## Sr₃YIrO₆ (R-3c), temperature: 600 K
r²SCAN results
phonon frequency below which 50% of the heat is carried for a grain size of 100 nm: 79 cm^-1
phonon frequency below which 90% of the heat is carried for a grain size of 100 nm: 195 cm^-1

## AgCrHfS₄ (Imma), temperature: 300 K
r²SCAN results
phonon frequency below which 50% of the heat is carried for a grain size of 100 nm: 47 cm^-1
phonon frequency below which 90% of the heat is carried for a grain size of 100 nm: 192 cm^-1

## CuGe₂P₃ (Cc), temperature: 600 K
r²SCAN results
phonon frequency below which 50% of the heat is carried for a grain size of 100 nm: 81 cm^-1
phonon frequency below which 90% of the heat is carried for a grain size of 100 nm: 131 cm^-1

## Ca5Al2Si2N8 (Pbcn), at 300 K
r²SCAN results
phonon frequency below which 50% of the heat is carried for a grain size of 100 nm: 90 cm^-1
phonon frequency below which 90% of the heat is carried for a grain size of 100 nm: 366 cm^-1